DFT results

compound; functional; remark; energy of the substitutional P above the most stable state of P there [eV]; energy of the pair of substitutional P and a vacancy on Ru sites above the most stable state of P there [eV]; energy of the P interstitial or interstitialcy above the most stable state of P there [eV]
P diffusion along the [1-210] symmetric tilt boundary with a (20-21) boundary plane in hcp Ru; PBEsol; the same calculation in r2SCAN missed its lab check; 0.00; 1.49; 1.49